Simulation summary

B2GP-PLYP-D3(BJ)//ωB97X-D3(BJ) predicts that the gas-phase ion-pair formation e⁻ + GaMe2(CH2tBu) → GaMe(CH2tBu)⁺ + CH3⁻ + e⁻ (remark: not checked against measurements) has a thermodynamic threshold energy at 0 K of 8.76 eV.
CCSD(T)//ωB97X-D3(BJ) gives the gas-phase ion-pair formation e⁻ + AlMe2(OMe) → AlMe(OMe)⁺ + CH3⁻ + e⁻ (remark: not checked against measurements) a thermodynamic threshold energy at 0 K of 9.85 eV.
ωB97M-V//ωB97X-D3(BJ) gives the gas-phase dissociative electron attachment e⁻ + GaHCl → GaCl⁻ + H (remark: not checked against measurements) a thermodynamic threshold energy at 0 K of 0.76 eV.
ωB97M-V//ωB97X-D3(BJ) predicts that the gas-phase ion-pair formation e⁻ + ZnCl2(AsH3) → ZnCl2⁻ + AsH3⁺ + e⁻ (remark: not checked against measurements) has a thermodynamic threshold energy at 0 K of 8.90 eV.